Computed values

CsOsNbO6 (Imma) / r²SCAN / mean atomic volume 15 Å³/atom
Fe2Co3 (I4/mmm) / r²SCAN / spectral reflectance R(λ) at 450 nm 50 % / spectral reflectance R(λ) at 550 nm 48 % / spectral reflectance R(λ) at 633 nm 52 % / spectral reflectance R(λ) at 650 nm 53 %
HgTcO4F (C2/m) / r²SCAN + SOC / valence-band spin splitting 0.00 meV / valence-band spin-splitting coefficient α 0.00 eV Å / magnitude of the conduction-band spin splitting 0.00 meV / conduction-band spin-splitting coefficient α 0.00 eV Å
SrMnTaO5 (C2/c) / r²SCAN+U / distance to the convex hull 100 meV atom⁻¹ / theoretical density 6.22 g/cm³ / formation energy E_f calculated with spin–orbit coupling (SOC) -2.885 eV/atom
RbAsS3 (P21) / r²SCAN+rVV10 / effective mass of electrons at an angle of 8° to the normal of the (100) plane 0.60 m_e / electron effective mass along b 0.71 m_e / effective electron mass at 8° to the c direction 0.98 m_e
C3H10BF4N (P21/m) / r²SCAN+rVV10 shifted to the HSE06 gap / long-wavelength refractive index 1.43 / electronic contribution to the dielectric constant 2.05 / refractive index n (λ = 589 nm) 1.44 / birefringence Δn at long wavelengths 0.003 / birefringence (λ = 589 nm) 0.003 / νd 110
Ca3Cu4Ge4 (Immm) / r²SCAN / average interband contribution to Im(ε) in the 800–2500 nm range 24
Ca3Ga4Ge2 (P-62m) / r²SCAN / CIELAB lightness L* 83 / a* (CIELAB colour) -1 / yellowness (b*) 0.00 / metric chroma C*ab 1
Y2AgAu3Al4 (P-4m2) / r²SCAN / CIELAB lightness L* 74 / a* (CIELAB colour) 8 / yellowness (b*) 2 / metric chroma C*ab 8
YAu3Zn3 (R-3) / r²SCAN / ΔHf -0.4 eV/atom
La4AgSe2S (P2/m) / r²SCAN+rVV10 / ΔHf -1.7 eV/atom
CrTaNbO6 (P42nm) / r²SCAN+U / distance to the convex hull 16 meV atom⁻¹ / theoretical density 6.95 g/cm³ / formation energy E_f calculated with spin–orbit coupling (SOC) -2.862 eV/atom
CrSI (Pmmn) / r²SCAN+rVV10 shifted to the HSE06 gap / long-wavelength refractive index 2.76 / electronic contribution to the dielectric constant 7.61 / refractive index n (λ = 589 nm) 3.20 / birefringence Δn at long wavelengths 0.270 / birefringence (λ = 589 nm) 0.444 / threshold energy for direct absorption of 1 per micrometer 1.56 eV
RhCu2Au (P4/mmm) / r²SCAN / mean atomic volume 14 Å³/atom
Sc2ZrMoO8 (Cmmm) / r²SCAN / number of electrons in occupied 2p states per O atom 4.9 / barycentre of the filled part of the O 2p band referenced to the valence band edge Ev -2.42 eV
ScPt2Cu (Pmmm) / r²SCAN / unscreened intraband plasma energy 5.06 eV / minimum unscreened ħω_p over polarizations 4.42 eV / lowest plasmon energy 12.14 eV / plasmonic FOM (−Re ε/Im ε) at 633 nm 0.08 / solar absorptance of an opaque sample 42 % / daylight transmittance of a 10 nm film 22 %
Zn2Ga8Al3 (Cmmm) / r²SCAN / Zn 3d projected DOS at the Fermi level (states/eV per Zn atom) 0.014 / Ga 4s projected DOS at the Fermi level (states/eV per Ga atom) 0.095 / Ga 4p projected DOS at the Fermi level (states/eV per Ga atom) 0.26 / Al 3p projected DOS at the Fermi level (states/eV per Al atom) 0.17
RaAl2Br8 (P2/c) / r²SCAN+rVV10 / average QTAIM atomic volume of Ra 32.3 Å^3 / average QTAIM atomic volume of Al 5.3 Å^3 / average QTAIM atomic volume of Br 41.6 Å^3
V4MnRu5 (P4/mmm) / r²SCAN / zz component of the Mn electric-field-gradient tensor in its principal axis system 0.27 ×10²¹ V/m² / EFG asymmetry (Mn) 0.00 / size of the Mn NMR quadrupolar coupling CQ 2.17 MHz / max. NQR freq. (Mn) 0.652 MHz
Sc2TeS2 (Immm) / r²SCAN + SOC / valence-band spin splitting 0.00 meV / valence-band spin-splitting coefficient α 0.00 eV Å / magnitude of the conduction-band spin splitting 0.00 meV / conduction-band spin-splitting coefficient α 0.00 eV Å
NaLiNi(PO4)F (P21/c) / r²SCAN+U / ΔHf -2.4 eV/atom
VBO4 (I-4) / r²SCAN / second-order elastic constant C11 68.2 GPa / second-order elastic constant C12 -34.8 GPa / second-order elastic constant C13 12.1 GPa / second-order elastic constant C33 100 GPa / second-order elastic constant C44 13.6 GPa / second-order elastic constant C66 32.8 GPa
TiSnSe2 (P63/mmc) / r²SCAN / Ti magnetic moment 0.54 μ_B / Se magnetic moment -0.03 μ_B
Ti2V2O7 (C2/m) / r²SCAN+U / avg. spin mag. moment per V (own + induced) 2 μ_B